Q: What does rSCAN give for Al4ZnMgO8 (space group F-43m, #216)?
A: The ΔH_mix relative to MgAl2O4 (Fd-3m) and ZnAl2O4 (Fd-3m) is -1.368 meV per atom.